Computed values

According to HSE06, monoclinic Cs4BiAsO5 [Cm] (fixed Cs4BiSbO5 cell) has an absorption edge at α = 10 μm⁻¹ of 3.697 eV, a reflectance at 589 nm of 8.871 %, an index of refraction at 589 nm of 1.848, an imaginary part of the refractive index at 589 nm of 0.000, an index of refraction at 193 nm of 1.931 and an imaginary part of the refractive index at 193 nm of 0.547.

According to r²SCAN, rhombohedral Sc2In2AlN5 [R3m] (R3m ordering, 12% unlike pairs) has a volume of 11.3 Å^3/atom.

At the PBEsol+DMFT level, triclinic SrCaPd2CuGe3 [P1] (-1% uniaxial deformation along [001]) shows a largest lasting magnetic moment of any d shell in the paramagnetic regime of 0.019 μ_B, a highest instantaneous on-site magnetic moment of the d electrons of 0.697 μ_B and a m*/m_band of 1.008.

At the r²SCAN level, triclinic Al4B2N2As3P [P1] (at a pressure of 15 GPa) shows a volume of 13.5 Å^3/atom.

According to SOGGA11, hexagonal LiCa2AgP2 [P-6m2] has a bulk modulus K of 51 GPa.

According to GGA-PBEsol, orthorhombic Fe3Pt2PdNi6 [Pmm2] (at a pressure of 7.5 GPa) has a magnetic moment of 1.13 μ_B/atom.

Measurements on unstrained CuAlTe2 (chalcopyrite, I-42d) find a band gap of 2.06 eV (300 K). According to HSE06, CuAlTe2 [I-42d] (+3% biaxial strain in the (001) plane, other dimensions held) has a computed smallest direct gap of 1.903 eV, a harmonic mean of the directional hole effective masses of 0.313 mₑ, an E_strain of 16.80 meV per atom and an average of the two in-plane principal stresses (tension taken as positive) of 2.988 GPa.

At the PBEsol+SOC level, monoclinic Na3Mn2BiO6 [C2] ((001) biaxial strain, ε = +2.25%) shows a magnetic moment of 0.00 μ_B/atom.